First-principles data

| Compound | Symmetry | System | Theory | Remark | 600 K Seebeck coefficient when doped to 1e+18 carriers per cubic centimeter [μV K⁻¹] | 600 K Seebeck coefficient when doped to 1e+19 carriers per cubic centimeter [μV K⁻¹] | 600 K Seebeck coefficient when doped to 1e+20 carriers per cubic centimeter [μV K⁻¹] | 600 K Seebeck coefficient when doped to 1e+21 carriers per cubic centimeter [μV K⁻¹] |
|---|---|---|---|---|---|---|---|---|
| lanthanum fluoride (LaF3) | Pmmn | electrons | r2SCAN + spin-orbit coupling | The electrons are so heavy that they may hop rather than move in bands, which the calculation assumes | -827 | -629 | -431 | -237 |
| TlBr2 | Pnna | holes | r2SCAN + spin-orbit coupling | - | 724 | 526 | 328 | 129 |